Computed values

- monoclinic SnPbZn₂ [Pm, monoclinic]: revPBE electronic DOS in a window of about ±0.2 eV centered on the Fermi energy 0.408 states/eV per atom, average Fermi velocity 10.95 10⁵ m/s
- orthorhombic Sn₂Cu₃Au₃ [Amm2, orthorhombic]: PBEsol electronic DOS in a window of about ±0.2 eV centered on the Fermi energy 0.268 states/eV per atom